When Sn on Ga's site in β-Ga2O3 (space group C2/m) (octahedral Ga site, charge +1, no free-carrier scattering, 1e20 defects/cm³, averaged over directions) is calculated with HSE06 (partly with r²SCAN force constants) + T-matrix and Boltzmann transport (remark: the same calculation in r2SCAN missed its lab check on dopants that give free carriers; the defect's scattering is probably a little low), the κ_lat(200 K) is 25.2 W/(m·K), the κ_lat(400 K) is 11.2 W/(m·K) and the κ_lat(600 K) is 7.36 W/(m·K). When the nitrogen monovacancy (V_N) in wurtzite gallium(III) nitride (direction-averaged, q = +3, n_def = 1e20 cm⁻³, carrier-phonon scattering not included) is calculated with r²SCAN + T-matrix and Boltzmann transport (remark: this method missed its lab check on dopants that give free carriers; the defect's scattering is probably a little low; a lower structure may have been missed; this charge state may not be the stable one), the κ_lat(200 K) is 130 W/(m·K), the κ_lat(400 K) is 75.4 W/(m·K) and the κ_lat(600 K) is 56.1 W/(m·K). When Hf on C's site in C (space group Fd-3m) (neutral, 1e20 defects/cm³) is calculated with PBEsol (partly with r²SCAN force constants) + T-matrix and Boltzmann transport (remark: the same calculation in r2SCAN missed its lab check; from a small supercell, whose images affect the defect strongly), the κ_lat(200 K) is 417 W/(m·K), the κ_lat(400 K) is 351 W/(m·K) and the κ_lat(600 K) is 331 W/(m·K). We ran r²SCAN + T-matrix and Boltzmann transport on a W interstitial in wurtzite aluminium nitride (charge state 0, defect concentration 1×10²⁰ cm⁻³, orientational average) (remark: this method missed its lab check) and found that its κ_lat(200 K) is 103 W/(m·K), its κ_lat(400 K) is 69.0 W/(m·K) and its κ_lat(600 K) is 54.4 W/(m·K). We ran PBEsol (partly with r²SCAN force constants) + T-matrix and Boltzmann transport on In-site La in bixbyite indium sesquioxide (1 × 10²⁰ cm⁻³ neutral defects on C2 indium sites) (remark: the same calculation in r2SCAN missed its lab check) and found that its κ_lat(200 K) is 18.3 W/(m·K), its κ_lat(400 K) is 8.44 W/(m·K) and its κ_lat(600 K) is 5.75 W/(m·K). When Mg-site Be in B1 magnesia (1 x 10^20 uncharged defects per cm³, beryllium relaxed away from the ideal site) is calculated with PBEsol (partly with r²SCAN force constants) + T-matrix and Boltzmann transport (remark: the same calculation in r2SCAN missed its lab check), the κ_lat(200 K) is 64.8 W/(m·K), the κ_lat(400 K) is 32.7 W/(m·K) and the κ_lat(600 K) is 21.5 W/(m·K). When Er on In's site in zinc-blende InP (space group F-43m) (neutral, 1e20 defects/cm³) is calculated with r²SCAN + T-matrix and Boltzmann transport (remark: this method missed its lab check), the κ_lat(200 K) is 36.3 W/(m·K), the κ_lat(400 K) is 20.1 W/(m·K) and the κ_lat(600 K) is 13.8 W/(m·K). We ran PBEsol (partly with r²SCAN force constants) + T-matrix and Boltzmann transport on C-site Hf in 3C-carborundum (neutral, off-site Hf, vacancy–interstitial-like, defect concentration 1×10²⁰ cm⁻³) (remark: the same calculation in r2SCAN missed its lab check; may not be converged in the phonon mesh; from a small supercell, whose images affect the defect strongly) and found that its κ_lat(200 K) is 135 W/(m·K), its κ_lat(400 K) is 98.1 W/(m·K) and its κ_lat(600 K) is 78.6 W/(m·K). We ran r²SCAN + T-matrix and Boltzmann transport on W on Al's site in zinc-blende AlP (space group F-43m) (charge +1, 2 unpaired electrons, no free-carrier scattering, 1e20 defects/cm³) (remark: this method missed its lab check on dopants that give free carriers; the defect's scattering is probably a little low; leaves out scattering by the defect's spin or reorientation) and found that its κ_lat(200 K) is 47.8 W/(m·K), its κ_lat(400 K) is 30.4 W/(m·K) and its κ_lat(600 K) is 22.5 W/(m·K). When In-site Ca in rhombohedral IGZO (ZnInGaO4) (space group R3m) (ordered cell, q = -1, no phonon-electron scattering, n_def = 1e20 cm⁻³, isotropic average) is calculated with PBEsol (partly with r²SCAN force constants) + T-matrix and Boltzmann transport (remark: the same calculation in r2SCAN missed its lab check on dopants that give free carriers; the defect's scattering is probably a little low; the real, disordered material conducts heat much less well), the κ_lat(200 K) is 36.2 W/(m·K), the κ_lat(400 K) is 15.3 W/(m·K) and the κ_lat(600 K) is 9.66 W/(m·K). When Hf on Si's site in beta-Si3N4 (space group P63/m) (neutral, 1e20 defects/cm³, averaged over directions) is calculated with PBEsol (partly with r²SCAN force constants) + T-matrix and Boltzmann transport (remark: the same calculation in r2SCAN missed its lab check; this method makes the pure crystal's conductivity far too high), the κ_lat(200 K) is 58.0 W/(m·K), the κ_lat(400 K) is 40.9 W/(m·K) and the κ_lat(600 K) is 31.4 W/(m·K). When Al-site In in alpha-aluminium oxide (space group R-3c) (charge state 0, defect concentration 1×10²⁰ cm⁻³, orientational average) is calculated with HSE06 (partly with r²SCAN force constants) + T-matrix and Boltzmann transport (remark: the same calculation in r2SCAN missed its lab check), the κ_lat(200 K) is 45.0 W/(m·K), the κ_lat(400 K) is 20.8 W/(m·K) and the κ_lat(600 K) is 14.2 W/(m·K).